Simulation summary

A sulfur dopant on an oxygen site in hafnium zirconate in Pc, monoclinic (O position, neighbour shell 2 Hf + 2 Zr averaging 2.19 Å, spin moment 1 μB at q = +5, 0 μB at q = +4, metastable at q = +5) was studied in DFT-r2SCAN (remark: it has rearranged away from the named sites; one charge is never the lowest (negative U); an unsure charge correction; one charge would lose its carrier to a band; a lower structure may be missing), where its mass-weighted structural difference ΔQ = (Σ m_i ΔR_i²)^½ between charge states +5 and +4 equals 2.06 amu^½ Å and its largest shift in atomic position between the relaxed +5 and +4 charge states equals 0.10 Å.